Relaxed structures from a DFT study of interstitial B near the interface of SiO2 on Si3N4

They can include metastable forms and reference structures, such as a clean host or a free molecule. Learned potentials proposed many of the starting structures, and made any amorphous part.

A periodic cell (BH11N81O75Si97, charge +2, net moment 1 μB), relaxed in r2SCAN:
265
Lattice="11.3 0 0 0 11.3 0 0.0291 0.0511 25.4063" pbc="T T T"
O 8.373 9.025 -0.001
O 6.127 10.188 0.077
Si 6.833 8.702 0.212
O 10.555 10.636 0.239
O 9.016 5.866 0.346
N 1.768 6.467 0.327
Si 3.136 9.665 0.277
N 10.663 7.885 0.386
Si 9.472 2.286 0.568
O 10.824 3.195 0.724
O 5.024 5.954 0.798
N 4.151 8.366 0.787
N 1.618 9.242 0.869
Si 2.098 1.247 1.016
B 0.222 4.272 0.966
Si 6.179 4.828 1.07
N 3.497 11.259 1.092
Si 5.422 11.001 1.238
N 8.182 3.109 1.279
Si 3.565 3.853 1.334
Si 9.939 6.678 1.37
N 6.228 1.07 1.619
N 9.289 0.936 1.747
O 2.846 2.459 1.755
N 5.163 3.568 1.764
N 6.616 8.026 1.809
Si 10.673 11.196 1.788
N 11.197 5.39 1.919
Si 1.614 6.17 1.963
N 0.798 0.899 2.091
Si 7.763 1.6 2.089
N 2.736 4.952 2.327
Si 5 8.407 2.334
N 7.147 5.328 2.421
Si 1.254 9.193 2.573
N 5.097 10.082 2.668
Si 5.524 2.188 2.772
Si 8.016 3.908 2.818
N 10.959 9.832 2.788
Si 7.386 6.974 2.943
N 9.166 7.145 2.867
H 10.206 9.174 2.958
Si 3.728 11.016 3.018
N 1.422 7.53 3.053
N 7.088 2.533 3.444
H 3.641 6.882 3.485
N 2.356 10.143 3.532
Si 10.971 4.583 3.55
N 4.347 1.24 3.691
Si 0.752 1.677 3.74
N 0.895 3.418 3.681
N 9.481 3.83 3.742
N 4.399 7.519 3.678
Si 2.4 4.237 3.849
H 9.792 1.912 4.068
N 10.499 1.24 4.335
Si 9.648 6.741 4.516
N 11.156 6.001 4.572
N 6.83 7.425 4.562
N 2.417 5.67 4.712
Si 1.35 6.92 4.738
N 1.974 1.13 4.849
N 3.438 3.526 4.988
Si 3.521 1.865 5.147
N 8.428 5.577 5.066
Si 1.873 10.708 5.126
H 7.439 2.436 5.221
Si 5.248 7.233 5.162
Si 9.002 4.047 5.486
Si 10.286 0.323 5.736
N 0.308 10.4 5.652
N 9.284 7.789 5.823
Si 7.79 6.87 5.911
N 8.08 2.71 5.972
Si 3.313 5.002 5.967
N 4.876 5.676 5.993
N 1.844 7.706 6.2
N 3.079 10.148 6.224
N 8.919 10.699 6.244
H 5.546 10.694 6.389
H 10.739 5.149 6.472
N 5.065 8.291 6.545
N 4.163 1.541 6.7
N 10.119 4.382 6.691
Si 3.357 8.529 6.805
Si 9.298 9.104 6.881
Si 4.286 11.135 6.977
N 10.746 0.887 7.256
N 2.277 5.176 7.357
Si 5.797 5.276 7.425
N 7.008 6.563 7.376
Si 0.336 10.657 7.371
Si 7.468 2.489 7.568
N 6.062 3.548 7.634
N 7.7 9.17 7.714
Si 7.984 10.913 7.741
Si 1.819 6.798 7.751
N 6.79 0.875 7.906
Si 6.337 8.146 7.862
N 10.75 9.297 7.935
N 1.622 0.215 8.127
Si 4.674 2.563 8.108
N 0.576 3.178 8.244
Si 10.24 3.811 8.273
N 3.165 7.69 8.315
Si 0.525 1.512 8.395
N 8.927 2.717 8.509
Si 1.951 4.072 8.634
N 4.213 10.841 8.691
N 4.902 5.552 8.832
N 3.26 3.098 8.883
N 0.563 6.954 8.925
Si 5.662 0.371 9.244
N 8.882 11.178 9.177
Si 0.224 8.614 9.3
Si 4.299 7.02 9.448
Si 2.582 10.971 9.432
N 5.621 8.15 9.458
Si 9.4 1.474 9.607
N 10.209 4.867 9.611
H 5.26 4.983 9.592
N 5.095 1.863 9.709
N 1.681 9.549 9.853
N 11.088 1.281 9.956
N 1.706 4.846 10.157
H 9.378 4.816 10.183
Si 0.239 5.749 10.218
N 6.476 10.642 10.282
Si 3.561 2.3 10.429
N 2.407 0.995 10.655
Si 8.059 11.175 10.68
N 10.89 8.69 10.884
Si 5.868 9.142 10.853
N 8.43 1.58 10.989
N 3.861 6.499 11.03
H 8.786 7.049 11.041
Si 0.64 0.868 11.377
Si 2.923 5.025 11.358
Si 1.166 9.215 11.464
N 3.663 3.479 11.713
N 11.16 6.261 11.842
Si 9.959 7.547 11.773
O 7.048 8.743 11.924
N 4.463 9.186 11.902
N 8.712 10.754 12.231
Si 3.761 7.648 12.32
N 0.945 10.682 12.269
N 2.029 8.015 12.39
Si 9.08 1.172 12.504
N 10.783 1.607 12.592
O 2.224 5.417 12.78
O 5.6 4.749 12.924
Si 1.145 6.618 12.942
Si 7.442 9.939 13.008
N 6.093 11.069 13.026
Si 4.531 3.543 13.263
N 9.611 8.169 13.325
Si 4.61 10.259 13.315
H 10.189 8.977 13.535
O 3.259 11.141 13.511
O 5.413 2.246 13.584
O 8.047 1.635 13.687
N 4.65 7.064 13.749
Si 1.7 10.752 13.801
Si 6.004 5.968 13.913
O 7.454 6.754 13.894
Si 6.509 1.149 13.962
Si 0.118 1.897 14.136
O 1.208 3.079 14.185
O 0.831 6.882 14.519
Si 8.412 7.941 14.527
O 0.907 0.565 14.623
O 3.608 3.747 14.623
O 1.523 9.425 14.675
N 7.572 9.444 14.654
N 4.844 9.558 14.896
O 10.264 2.196 15.204
Si 4.515 7.929 15.245
O 6.176 5.163 15.323
Si 2.255 3.283 15.424
O 6.387 0.535 15.475
Si 1.53 8.02 15.462
Si 6.286 10.193 15.633
O 3.05 7.629 15.839
O 9.127 7.755 15.962
O 2.436 1.86 16.243
O 5.64 7.415 16.324
O 1.529 4.344 16.468
Si 6.324 5.977 16.71
Si 10.246 1.981 16.8
O 10.512 5.776 16.843
O 0.811 8.232 16.885
O 8.755 1.523 17.155
Si 9.302 6.771 17.228
O 6.169 9.958 17.244
O 0.09 0.947 17.26
O 7.822 6.088 17.326
Si 1.696 0.887 17.369
Si 0.213 4.643 17.414
O 1.981 10.564 17.488
O 10.579 3.346 17.569
O 5.457 5.158 17.764
Si 1.222 9.246 18.094
O 4.667 2.805 18.378
Si 7.966 1.796 18.526
O 7.269 3.258 18.546
Si 5.833 10.774 18.606
O 4.377 0.161 18.738
O 6.838 0.703 18.728
O 2.256 1.568 18.738
Si 5.797 3.916 18.72
O 9.66 7.495 18.653
O 11.101 9.701 18.739
O 0.605 5.071 18.918
Si 3.826 1.638 19.122
O 2.089 8.378 19.198
Si 9.976 8.833 19.517
O 9.037 1.547 19.711
O 8.569 9.587 19.762
O 6.025 9.84 19.93
O 5.751 4.593 20.189
O 3.85 6.539 20.223
Si 0.773 4.935 20.509
Si 2.512 7.442 20.465
O 3.944 2.072 20.682
O 1.867 3.768 20.751
Si 7.37 9.854 20.828
O 1.339 6.406 20.956
O 10.598 8.711 21.035
Si 4.848 5.58 21.086
Si 8.969 0.987 21.218
O 10.719 4.48 21.346
Si 3.166 3.204 21.521
O 7.671 11.325 21.495
O 10.246 0.053 21.562
O 2.89 8.437 21.718
O 4.01 4.514 21.996
O 5.797 6.505 22.006
O 7.272 8.721 21.997
O 9.009 2.365 22.082
Si 10.817 9.943 22.083
O 1.092 10.255 22.358
Si 10.095 3.495 22.496
O 2.7 2.414 22.845
Si 6.82 7.415 22.84
Si 2.161 9.194 22.919
O 11.298 2.622 23.158
O 8.119 6.524 23.272
O 10.089 9.451 23.454
Si 1.465 2.868 23.743
O 9.346 4.313 23.704
O 1.484 4.562 23.763
O 1.256 8.13 23.767
O 3.675 6.537 24.01
O 3.165 9.843 24.057
Si 8.332 5.367 24.383
N 6.124 7.814 24.378
H 9.395 1.823 24.621
Si 2.559 5.47 24.573
O 1.633 1.81 24.994
O 6.917 4.802 24.983
Si 9.933 9.331 25.038
Si 4.725 7.164 25.1
O 3.413 4.229 25.193
Si 1.021 7.972 25.341

A periodic cell (BH11N81O75Si97, charge +1), relaxed in r2SCAN:
265
Lattice="11.3 0 0 0 11.3 0 0.0291 0.0511 25.4063" pbc="T T T"
O 10.626 3.948 0.076
O 6.342 10.131 0.103
Si 6.915 8.622 0.242
O 8.982 5.98 0.289
N 1.806 6.473 0.344
Si 3.257 9.76 0.277
O 10.424 10.7 0.343
N 10.755 7.904 0.433
O 4.967 5.96 0.843
N 4.219 8.392 0.808
N 1.71 9.295 0.831
B 0.147 4.1 1.12
N 3.828 11.161 1.054
Si 1.165 2.338 1.223
N 8.456 2.952 1.221
Si 6.09 4.848 1.154
Si 5.566 10.945 1.238
Si 3.526 3.792 1.33
Si 9.994 6.683 1.368
N 6.291 1.101 1.499
O 2.719 2.439 1.709
N 5.129 3.549 1.751
N 6.667 7.947 1.821
N 11.26 5.372 1.922
Si 10.488 11.206 1.934
Si 7.874 1.447 2.043
Si 1.666 6.181 1.981
N 0.414 1.188 2.215
N 2.755 4.937 2.336
N 8.962 0.315 2.384
N 7.207 5.261 2.388
Si 5.082 8.453 2.373
Si 1.353 9.242 2.533
Si 5.604 2.156 2.686
Si 8.115 3.83 2.723
N 11.091 9.849 2.815
N 5.274 10.09 2.766
N 9.208 7.09 2.876
Si 3.826 11.056 2.859
Si 7.438 6.91 2.951
N 1.498 7.555 3.045
H 10.355 9.242 3.151
N 7.161 2.535 3.326
H 3.683 6.911 3.48
N 2.432 10.234 3.461
N 4.385 1.282 3.63
Si 11.028 4.629 3.579
N 9.54 3.874 3.687
N 4.447 7.531 3.693
H 9.705 1.255 3.836
N 0.937 3.479 3.829
Si 0.647 1.76 3.901
Si 2.454 4.261 3.88
Si 9.687 6.732 4.539
N 10.427 1.392 4.561
N 11.215 6.046 4.596
N 6.872 7.354 4.573
N 2.488 5.705 4.726
Si 1.41 6.951 4.73
N 1.976 1.168 4.872
N 3.492 3.54 5.009
Si 3.566 1.869 5.094
N 8.505 5.547 5.108
Si 1.918 10.737 5.07
H 7.418 2.425 5.18
Si 5.287 7.223 5.167
Si 9.045 3.973 5.422
N 0.364 10.396 5.664
Si 10.303 0.305 5.806
N 9.302 7.78 5.844
N 8.04 2.714 5.942
Si 7.829 6.823 5.931
Si 3.356 5.006 5.981
N 4.914 5.677 6.025
N 1.882 7.718 6.212
N 3.111 10.15 6.199
N 8.946 10.671 6.284
H 10.862 4.983 6.37
H 5.586 10.685 6.396
N 10.207 4.251 6.611
N 5.107 8.284 6.559
N 4.196 1.536 6.68
Si 3.393 8.54 6.797
Si 9.327 9.081 6.908
Si 4.316 11.133 6.955
N 10.78 0.833 7.324
N 2.3 5.176 7.367
Si 5.828 5.262 7.445
N 7.046 6.542 7.405
Si 0.406 10.623 7.373
Si 7.484 2.475 7.544
N 6.083 3.537 7.663
Si 1.853 6.803 7.749
N 7.733 9.147 7.759
Si 8.009 10.888 7.76
N 6.82 0.857 7.919
Si 6.367 8.128 7.87
N 10.796 9.277 7.949
N 1.675 0.194 8.147
Si 4.694 2.544 8.094
Si 10.281 3.769 8.219
N 0.619 3.144 8.257
N 3.197 7.697 8.32
Si 0.572 1.479 8.42
N 8.954 2.693 8.485
Si 1.979 4.06 8.63
N 4.247 10.825 8.683
N 3.29 3.091 8.889
N 4.924 5.543 8.85
N 0.608 6.952 8.944
Si 5.687 0.359 9.238
N 8.907 11.158 9.198
Si 0.261 8.605 9.312
Si 4.319 7.015 9.45
Si 2.629 10.952 9.443
N 5.646 8.137 9.474
Si 9.429 1.46 9.594
N 10.24 4.848 9.553
H 5.276 4.972 9.611
N 5.114 1.846 9.711
N 1.717 9.539 9.881
N 11.115 1.27 9.975
H 9.364 4.869 10.056
N 1.718 4.822 10.163
Si 0.255 5.73 10.198
N 6.491 10.64 10.303
Si 3.588 2.29 10.426
N 2.439 0.982 10.674
Si 8.075 11.175 10.686
N 10.912 8.686 10.897
Si 5.884 9.135 10.855
N 8.456 1.58 10.985
N 3.869 6.493 11.037
H 8.8 7.052 11.038
Si 0.667 0.862 11.383
Si 2.933 5.016 11.356
Si 1.183 9.212 11.479
N 3.68 3.473 11.72
N 11.168 6.245 11.832
Si 9.976 7.54 11.771
O 7.053 8.739 11.946
N 4.474 9.176 11.913
N 8.716 10.758 12.247
Si 3.768 7.638 12.324
N 0.954 10.678 12.286
N 2.04 8.009 12.413
Si 9.09 1.175 12.502
N 10.794 1.602 12.601
O 2.233 5.407 12.783
O 5.615 4.739 12.946
Si 1.151 6.604 12.936
Si 7.444 9.943 13.015
N 6.092 11.067 13.042
Si 4.533 3.539 13.268
N 9.62 8.156 13.332
Si 4.612 10.249 13.318
H 10.191 8.972 13.531
O 3.264 11.133 13.535
O 5.409 2.243 13.614
O 8.047 1.639 13.687
N 4.654 7.051 13.765
Si 1.701 10.752 13.813
Si 6.01 5.962 13.931
O 7.46 6.749 13.918
Si 6.513 1.148 13.97
Si 0.123 1.901 14.136
O 1.204 3.092 14.194
O 0.828 6.869 14.517
Si 8.417 7.943 14.533
O 0.917 0.575 14.638
O 3.607 3.752 14.635
O 1.505 9.427 14.689
N 7.573 9.445 14.665
N 4.844 9.546 14.901
O 10.263 2.212 15.199
O 6.183 5.16 15.346
Si 4.508 7.919 15.255
Si 2.25 3.297 15.428
O 6.392 0.531 15.486
Si 1.518 8.014 15.456
Si 6.279 10.19 15.636
O 3.037 7.629 15.843
O 9.116 7.769 15.982
O 2.422 1.876 16.254
O 5.615 7.4 16.355
O 1.518 4.356 16.481
Si 6.317 5.971 16.734
Si 10.224 1.993 16.79
O 10.486 5.775 16.832
O 0.793 8.23 16.88
O 8.719 1.56 17.124
Si 9.293 6.783 17.244
O 6.122 9.959 17.249
O 0.058 0.948 17.252
Si 1.666 0.893 17.358
Si 0.192 4.652 17.409
O 7.812 6.103 17.358
O 1.957 10.572 17.475
O 10.568 3.347 17.575
O 5.466 5.127 17.786
Si 1.199 9.252 18.083
O 4.652 2.785 18.432
Si 7.949 1.773 18.515
O 7.261 3.238 18.621
Si 5.795 10.769 18.616
O 6.809 0.693 18.71
O 2.212 1.57 18.735
O 9.677 7.489 18.675
O 11.082 9.708 18.738
O 4.343 0.162 18.799
Si 5.783 3.898 18.766
O 0.549 5.098 18.919
Si 3.77 1.638 19.16
O 2.069 8.394 19.186
Si 9.974 8.839 19.539
O 9.057 1.446 19.653
O 8.547 9.565 19.752
O 6.004 9.823 19.927
O 5.705 4.584 20.227
O 3.77 6.507 20.193
Si 0.666 5.011 20.516
Si 2.473 7.464 20.463
O 3.801 2.096 20.715
O 1.693 3.801 20.821
Si 7.35 9.821 20.823
O 1.256 6.466 20.947
Si 4.768 5.576 21.088
O 10.582 8.758 21.062
Si 8.954 0.944 21.178
O 10.516 4.646 21.31
O 7.658 11.297 21.476
O 10.247 0.085 21.617
Si 3.02 3.222 21.559
O 2.897 8.438 21.7
O 8.891 2.396 21.944
O 3.903 4.522 21.985
O 5.707 6.529 21.984
O 7.251 8.689 21.985
Si 10.854 9.97 22.133
O 1.139 10.261 22.342
Si 9.936 3.542 22.351
Si 6.76 7.396 22.83
O 2.537 2.45 22.885
Si 2.212 9.204 22.937
O 11.175 2.789 23.004
O 8.054 6.412 23.155
O 10.181 9.501 23.522
Si 1.304 3.025 23.723
O 1.45 4.697 23.718
O 9.005 4.094 23.79
O 1.307 8.132 23.771
O 3.713 6.552 24.016
O 3.257 9.823 24.027
Si 8.177 5.459 24.435
N 6.165 7.734 24.404
H 9.531 1.71 24.627
Si 2.574 5.516 24.568
O 1.218 2.092 25.034
O 6.856 4.783 25.066
Si 9.978 9.347 25.115
Si 9.378 3.027 25.227
O 3.338 4.225 25.193
Si 4.724 7.188 25.151
O 8.482 8.838 25.316
Si 1.105 8.014 25.363

A periodic cell (BH11N81O75Si97, charge -1), relaxed in r2SCAN:
265
Lattice="11.3 0 0 0 11.3 0 0.0291 0.0511 25.4063" pbc="T T T"
O 6.262 10.226 0.189
O 9.011 6.045 0.325
N 1.678 6.437 0.291
Si 6.877 8.723 0.269
Si 3.254 9.704 0.327
O 10.4 10.824 0.293
N 10.71 7.995 0.428
Si 9.407 2.822 0.788
O 0.785 3.677 0.786
O 5.208 5.804 0.781
N 1.661 9.313 0.816
N 4.183 8.299 0.85
Si 1.458 2.165 1.001
N 7.802 3.26 1.104
Si 6.492 4.595 1.062
N 3.774 11.135 1.129
B 10.912 4.152 1.198
Si 3.633 3.938 1.379
Si 9.923 6.808 1.426
Si 5.512 10.96 1.389
O 2.851 2.519 1.705
Si 10.543 0.17 1.801
N 6.263 1.044 1.846
N 5.187 3.556 1.814
N 6.642 8.067 1.849
N 9.243 1.324 1.852
Si 1.53 6.165 1.94
N 11.045 5.447 1.972
N 0.608 1.232 2.107
Si 7.676 1.896 2.127
N 2.706 5.008 2.352
Si 5.017 8.423 2.402
N 7.16 5.411 2.511
Si 1.2 9.27 2.494
N 10.924 10.026 2.688
Si 5.448 2.193 2.858
N 9.181 7.297 2.918
N 5.156 10.053 2.869
Si 3.712 11.021 2.929
Si 7.448 7.055 2.958
N 1.381 7.571 2.951
H 3.627 6.894 3.547
N 2.292 10.22 3.495
N 6.967 2.674 3.588
N 4.247 1.263 3.721
Si 7.642 4.283 3.663
Si 10.796 4.7 3.671
N 4.408 7.511 3.728
H 10.639 9.947 3.657
Si 0.651 1.809 3.809
N 0.77 3.539 3.78
N 9.359 3.863 3.91
Si 2.282 4.357 3.875
H 9.68 1.833 4.015
N 10.425 1.272 4.406
Si 10.181 7.57 4.45
N 6.886 7.32 4.594
N 2.295 5.798 4.744
N 11.025 6.035 4.666
Si 1.163 7.091 4.723
N 1.876 1.208 4.891
N 3.328 3.603 5.001
Si 3.435 1.931 5.123
Si 1.841 10.769 5.091
Si 5.278 7.221 5.176
H 7.616 2.091 5.319
N 7.665 4.931 5.31
Si 8.948 3.837 5.64
N 0.279 10.481 5.671
Si 10.199 0.359 5.795
Si 7.808 6.561 5.837
Si 3.229 5.093 5.945
N 9.205 7.585 5.927
N 4.812 5.703 6.024
N 8.261 2.317 6.091
N 3.059 10.181 6.204
N 1.871 7.752 6.265
N 8.909 10.603 6.283
H 10.547 5.254 6.419
H 5.54 10.733 6.375
N 5.09 8.307 6.561
N 4.117 1.573 6.687
N 9.944 4.523 6.798
Si 3.365 8.552 6.803
Si 9.238 8.976 6.913
Si 4.265 11.165 6.931
N 10.662 0.872 7.339
N 2.256 5.209 7.396
Si 5.811 5.239 7.373
N 7.009 6.519 7.366
Si 0.294 10.651 7.372
Si 7.46 2.403 7.61
N 6.076 3.495 7.602
Si 1.842 6.838 7.765
Si 6.36 8.088 7.838
N 7.713 9.127 7.821
Si 7.994 10.849 7.778
N 10.735 9.269 7.948
N 6.784 0.808 7.96
N 1.578 0.232 8.138
Si 4.647 2.562 8.074
N 0.522 3.21 8.241
Si 10.189 3.872 8.33
Si 0.486 1.532 8.396
N 3.198 7.708 8.355
N 8.894 2.757 8.593
Si 1.927 4.086 8.626
N 4.191 10.849 8.672
N 4.926 5.508 8.823
N 3.232 3.095 8.881
N 0.591 6.964 8.979
Si 5.635 0.352 9.244
N 8.883 11.178 9.219
Si 0.222 8.617 9.306
Si 4.332 6.988 9.428
Si 2.572 10.985 9.405
N 5.656 8.112 9.473
Si 9.4 1.48 9.625
H 5.333 4.969 9.581
N 5.079 1.859 9.696
N 10.205 4.896 9.695
N 1.676 9.57 9.864
N 11.088 1.314 9.987
N 1.7 4.825 10.188
Si 0.26 5.766 10.247
H 9.408 4.805 10.307
N 6.452 10.65 10.324
Si 3.559 2.307 10.41
N 2.41 1 10.669
Si 8.04 11.187 10.696
Si 5.884 9.12 10.838
N 10.902 8.7 10.909
N 8.429 1.584 11.023
N 3.884 6.487 11.035
H 8.801 7.054 11.103
Si 0.664 0.875 11.372
Si 2.937 5.028 11.354
Si 1.181 9.227 11.466
N 3.692 3.487 11.713
Si 9.987 7.56 11.803
N 11.183 6.274 11.887
O 7.051 8.74 11.948
N 4.483 9.182 11.914
N 8.716 10.751 12.246
Si 3.781 7.645 12.309
N 0.957 10.689 12.288
N 2.054 8.029 12.404
Si 9.096 1.162 12.517
N 10.795 1.601 12.612
O 2.256 5.432 12.794
O 5.658 4.763 12.934
Si 1.178 6.634 12.959
Si 7.444 9.945 13.011
N 6.104 11.081 13.046
Si 4.57 3.561 13.238
Si 4.623 10.264 13.308
N 9.648 8.193 13.359
H 10.209 9.02 13.542
O 3.281 11.16 13.518
O 5.451 2.269 13.588
O 8.078 1.625 13.723
N 4.684 7.069 13.757
Si 1.721 10.768 13.804
Si 6.044 5.987 13.923
O 7.497 6.778 13.93
Si 6.53 1.159 13.972
Si 0.152 1.91 14.133
O 1.263 3.076 14.145
O 0.874 6.903 14.544
O 0.93 0.578 14.644
O 3.654 3.778 14.608
Si 8.445 7.981 14.553
O 1.57 9.447 14.693
N 7.582 9.469 14.666
N 4.856 9.575 14.902
O 10.328 2.27 15.218
Si 4.547 7.943 15.243
O 6.224 5.188 15.34
Si 2.293 3.318 15.388
O 6.391 0.558 15.49
Si 1.571 8.045 15.48
Si 6.296 10.215 15.639
O 3.089 7.64 15.857
O 9.156 7.834 15.998
O 2.473 1.909 16.23
O 5.686 7.45 16.32
O 1.555 4.396 16.406
Si 6.379 6.022 16.716
Si 10.301 2.063 16.814
O 10.549 5.85 16.842
O 0.857 8.281 16.902
O 8.805 1.62 17.156
O 0.135 1.022 17.28
O 7.875 6.144 17.337
Si 9.349 6.848 17.261
O 6.194 9.99 17.254
Si 1.742 0.946 17.372
Si 0.273 4.723 17.39
O 2.01 10.623 17.488
O 10.639 3.428 17.577
O 5.512 5.219 17.774
Si 1.263 9.301 18.113
O 4.737 2.875 18.347
Si 8.03 1.86 18.544
O 7.329 3.322 18.58
Si 5.885 10.839 18.606
O 4.431 0.239 18.709
O 6.897 0.764 18.686
O 2.319 1.64 18.724
Si 5.855 3.985 18.744
O 9.706 7.565 18.687
O 11.14 9.752 18.753
O 0.721 5.173 18.86
Si 3.891 1.718 19.106
O 2.161 8.458 19.195
Si 10.02 8.907 19.575
O 9.111 1.583 19.706
O 8.6 9.645 19.794
O 6.073 9.94 19.943
O 5.815 4.683 20.194
O 3.905 6.61 20.216
Si 0.848 5.024 20.467
Si 2.579 7.527 20.482
O 4.032 2.17 20.647
O 1.962 3.87 20.68
O 1.385 6.498 20.919
Si 7.407 9.953 20.87
Si 4.912 5.674 21.107
O 10.646 8.817 21.081
Si 9.038 1.089 21.25
O 10.759 4.58 21.222
O 7.721 0.141 21.487
Si 3.231 3.29 21.5
O 10.302 0.143 21.605
O 2.949 8.511 21.72
O 9.033 2.512 22.035
O 4.082 4.585 21.983
O 5.852 6.621 21.99
O 7.255 8.86 22.044
Si 10.896 10.039 22.16
Si 10.143 3.641 22.436
O 1.183 10.316 22.375
O 2.736 2.451 22.763
Si 6.843 7.525 22.895
O 0.058 2.73 22.972
Si 2.241 9.238 22.974
O 8.205 6.687 23.19
O 10.185 9.572 23.526
Si 1.495 2.943 23.648
O 9.487 4.536 23.621
O 1.584 4.625 23.637
O 1.301 8.162 23.751
O 3.734 6.556 24.079
O 3.28 9.826 24.077
Si 8.409 5.54 24.327
N 6.156 7.845 24.427
Si 2.581 5.506 24.583
O 7.01 4.929 24.828
O 1.573 1.839 24.853
H 9.832 2.289 24.897
Si 9.961 9.434 25.123
O 3.385 4.258 25.226
Si 4.824 7.078 25.216
Si 1.057 8.018 25.342
O 8.441 9.03 25.355
